Simulation summary

PBE predicts that Fe5NiO8 [R-3m] (remark: not the ground state) has a spin polarization around the Fermi energy of -18.30 % and a largest local spin magnetic moment μ_spin of 3.778 μ_B.